Simulation summary

[SG4] PtTeSe4, neutral Pt-on-Se antisite (next to 2 Pt and 1 Te) in a sheet, 36-atom cell (remark: doubtful): electron affinity = 4.47 eV